Computed values

a-Al$_{2}$O$_{3}$ with an OH site density of 7.2 sites/nm², reaction O-H* + Mo(MeCp)(CO)2(NO) → O-Mo(CO)2(NO)* + MeCpH (Mo(MeCp)(CO)2(NO) = dicarbonyl(methylcyclopentadienyl)(nitrosyl)molybdenum) at a full inhibitor layer of acetic acid (bound by AcOH + OH* → C2H3O2* + H2O; 5.4 per nm²), less one molecule per cell,, in-plane cell area 1.11 nm², pressure of the gas 10 Pa by transition-state theory on HSE06-D3(BJ)//r²SCAN+rVV10 (remark: not checked against measurements; a higher saddle may lie on the way; an unconfirmed saddle; one patch of a glass that a learned potential made; the reference layer relaxed to a lower form; the slab has a lower form; with estimated vibrations) → log10 of the rate constant of the reaction from the adsorbed state in s⁻¹ (250 °C) -17.2
α-cristobalite SiO$_{2}$(101) with a surface Si-H density of 4.9 nm⁻², reaction Si-H* + Ru(tmm)(CO)3 → Si-Ru(CO)3(tmm·H)* (Ru(tmm)(CO)3 = tricarbonyl(trimethylenemethane)ruthenium), in-plane cell area 1.63 nm², pressure of the gas 10 Pa by transition-state theory on ωB97M-V//r²SCAN+rVV10 (remark: r2SCAN+rVV10 missed its lab check on sticking probabilities; with estimated vibrations) → log10 of the rate constant of the reaction from the adsorbed state in s⁻¹ (250 °C) -12.4
amorphous Si$_{3}$N$_{4}$ with surface densities of 4.3 NH$_{2}$ and 4.3 NH per nm², reaction N-H* + HfCp(NMe2)3 → N-Hf(C5H5)(NMe2)2* + HNMe2 (HfCp(NMe2)3 = (cyclopentadienyl)tris(dimethylamido)hafnium) at a full inhibitor layer of benzenethiol (bound by PhSH + NH2* → C6H5S* + NH3; 3.4 per nm²), in-plane cell area 1.16 nm², pressure of the gas 10 Pa by transition-state theory on rev-vdW-DF2//r²SCAN+rVV10 (remark: not checked against measurements; from a constrained structure, not a true saddle; its edge-sharing tetrahedra may be unusually reactive; one patch of a glass that a learned potential made; the slab has a lower form; with estimated vibrations) → log10 of the rate constant of the reaction from the adsorbed state in s⁻¹ (250 °C) -58.5
bare W(110), reaction Mo(CO)6 → Mo(CO)5* + CO* at a full inhibitor layer of methanethiol (bound by MeSH → CH3S* + ½ H2; 8.1 per nm²), 1.48 nm² cell, gas at 10 Pa by transition-state theory on optB88-vdW//r²SCAN+rVV10 (remark: not checked against measurements; a higher saddle may lie on the way; from a constrained structure, not a true saddle; other bonds change too; the inhibitors move aside, over an unknown barrier; the top may be a constrained point on the way into the layer; with estimated vibrations) → log10 of the rate constant of the reaction from the adsorbed state in s⁻¹ (250 °C) -20.5
amorphous TiO2 with 4.1 OH per nm², reaction O-H* + Ru(tmm)(CO)3 → O-Ru(CO)3(tmm·H)* (Ru(tmm)(CO)3 = tricarbonyl(trimethylenemethane)ruthenium) at a full inhibitor layer of butanethiol (bound by BuSH + OH* → C4H9S* + H2O; 2.7 per nm²), 1.46 nm² cell, gas at 10 Pa by transition-state theory on HSE06-D3(BJ)//r²SCAN+rVV10 (remark: not checked against measurements; a higher saddle may lie on the way; a surface atom is drawn up, over an unknown barrier; an unconfirmed saddle; one patch of a glass that a learned potential made; with estimated vibrations) → log10 of the rate constant of the reaction from the adsorbed state in s⁻¹ (250 °C) -4.9
a-HfO$_{2}$ with an OH site density of 6.7 sites/nm², reaction iPrOH → OiPr* + H* (by O-H scission; iPrOH = isopropanol), in-plane cell area 1.19 nm², pressure of the gas 10 Pa by transition-state theory on rev-vdW-DF2//r²SCAN+rVV10 (remark: this method missed its lab check on sticking probabilities; one patch of a glass that a learned potential made; with estimated vibrations) → log10 of the rate constant of the reaction from the adsorbed state in s⁻¹ (250 °C) 9.1
bare Mo(110), reaction Mo(CO)6 → Mo(CO)5* + CO* at a full inhibitor layer of methanesulfonic acid (bound by MeSO3H → CH3SO3* + ½ H2; 5.9 per nm²), less one molecule per cell,, 1.54 nm² cell, gas at 10 Pa by transition-state theory on rev-vdW-DF2//r²SCAN+rVV10 (remark: not checked against measurements; an unconfirmed saddle; the reference layer relaxed to a lower form; with estimated vibrations) → log10 of the rate constant of the reaction from the adsorbed state in s⁻¹ (250 °C) -0.6
clean TiN(100), reaction Mo(PhEt)2 → Mo(PhEt)* + PhEt* (Mo(PhEt)2 = bis(ethylbenzene)molybdenum) at a full inhibitor layer of butanethiol (bound by BuSH → C4H9S* + ½ H2; 5.6 per nm²), less one molecule per cell,, in-plane cell area 1.78 nm², pressure of the gas 10 Pa by transition-state theory on rev-vdW-DF2//r²SCAN+rVV10 (remark: not checked against measurements; from a constrained structure, not a true saddle; its electronic state is in doubt; the inhibitors move aside, over an unknown barrier; the reference layer relaxed to a lower form; with estimated vibrations) → log10 of the rate constant of the reaction from the adsorbed state in s⁻¹ (250 °C) -67.5
bare Ru(0001), reaction Ru(chd)(CO)3 → C9H7O3Ru* + H* (by C-H scission; Ru(chd)(CO)3 = tricarbonyl(1,3-cyclohexadiene)ruthenium) at a full inhibitor layer of acetylacetone (enol) (bound by Hacac → C5H7O2* + ½ H2; 2.5 per nm²), 1.57 nm² cell, gas at 10 Pa by transition-state theory on rev-vdW-DF2//r²SCAN+rVV10 (remark: not checked against measurements; the inhibitors move aside, over an unknown barrier; with estimated vibrations) → log10 of the rate constant of the reaction from the adsorbed state in s⁻¹ (250 °C) -2.5
a-Ta$_{2}$O$_{5}$ with an OH site density of 4.7 sites/nm², reaction O-[C5H13O2Si]* + MoO2Cl2 → O-MoO2Cl* + [C5H13O2Si]Cl at a full inhibitor layer of trimethoxy(propyl)silane (bound by Si(nPr)(OMe)3 + H* → SiC5H13O2* + CH4O; 1.6 per nm²), less one molecule per cell,, in-plane cell area 1.27 nm², pressure of the gas 10 Pa by transition-state theory on optB88-vdW//r²SCAN+rVV10 (remark: not checked against measurements; an unconfirmed saddle; one patch of a glass that a learned potential made; the slab has a lower form; with estimated vibrations) → log10 of the rate constant of the reaction from the adsorbed state in s⁻¹ (400 °C) -2.2
H/Si(100)-(2×1) at one H per dimer atom, reaction Si3H8 → SiH(SiH3)2* + H* (opening one of the surface's Si-Si bonds), in-plane cell area 1.18 nm², pressure of the gas 10 Pa by transition-state theory on HSE06-D3(BJ)//r²SCAN+rVV10 (remark: r2SCAN+rVV10 missed its lab check on sticking probabilities; with estimated vibrations) → log10 of the rate constant of the reaction from the adsorbed state in s⁻¹ (250 °C) -8.6
clean (111) facet of Cu, reaction Hf(NMe2)4 → Hf(NMe2)3* + NMe2* (Hf(NMe2)4 = tetrakis(dimethylamido)hafnium) at a full inhibitor layer of diethyl sulfide (bound by Et2S → C4H9S* + ½ H2; 2.7 per nm²), in-plane cell area 1.48 nm², pressure of the gas 10 Pa by transition-state theory on rev-vdW-DF2//r²SCAN+rVV10 (remark: not checked against measurements; from a constrained structure, not a true saddle; the inhibitors move aside, over an unknown barrier; with estimated vibrations) → log10 of the rate constant of the reaction from the adsorbed state in s⁻¹ (250 °C) -4.3
hydroxylated m-ZrO$_{2}$(-111) surface (4.5 bridging OH/nm²), reaction RuCp2 → Ru(C5H5)* + C5H5* (RuCp2 = bis(cyclopentadienyl)ruthenium), in-plane cell area 1.33 nm², pressure of the gas 10 Pa by transition-state theory on optB88-vdW//r²SCAN+rVV10 (remark: r2SCAN+rVV10 missed its lab check on sticking probabilities; the saddle may be that of another motion; with estimated vibrations) → log10 of the rate constant of the reaction from the adsorbed state in s⁻¹ (250 °C) -6.6
Cu$_{2}$O(100) surface bearing 5.6 bridging OH groups per nm², representing the native oxide of copper, reaction Hf(MeCp)2Me(OMe) → Hf(MeCp)2(OMe)* + Me* (Hf(MeCp)2Me(OMe) = methoxo(methyl)bis(methylcyclopentadienyl)hafnium), in-plane cell area 1.43 nm², pressure of the gas 10 Pa by transition-state theory on rev-vdW-DF2//r²SCAN+rVV10 (remark: this method missed its lab check on sticking probabilities; with estimated vibrations) → log10 of the rate constant of the reaction from the adsorbed state in s⁻¹ (250 °C) -0.2
clean NiAl(110), reaction MoCl5 → MoCl4* + Cl* at a full inhibitor layer of aniline (bound by aniline → C6H6N* + ½ H2; 4.3 per nm²), in-plane cell area 0.92 nm², pressure of the gas 10 Pa by transition-state theory on rev-vdW-DF2//r²SCAN+rVV10 (remark: not checked against measurements; from a constrained structure, not a true saddle; the adsorbed precursor is ionized, so this holds only at about one per cell; the inhibitors move aside, over an unknown barrier; the top may be a constrained point on the way into the layer; with estimated vibrations) → log10 of the rate constant of the reaction from the adsorbed state in s⁻¹ (400 °C) -4.8
wurtzite CoO(0001) with 5.7 bridging OH per nm² (a model of cobalt's native oxide), reaction [C2H3O2]* + Ru(tmm)(CO)3 → [C2H3O2]Ru(tmm)(CO)2* + CO (Ru(tmm)(CO)3 = tricarbonyl(trimethylenemethane)ruthenium) at a full inhibitor layer of acetic acid (bound by AcOH + OH* → C2H3O2* + H2O; 5.7 per nm²), less one molecule per cell,, 1.40 nm² cell, gas at 10 Pa by transition-state theory on HSE06-D3(BJ)//r²SCAN+rVV10 (remark: not checked against measurements; an unconfirmed saddle; with estimated vibrations) → log10 of the rate constant of the reaction from the adsorbed state in s⁻¹ (250 °C) -14.9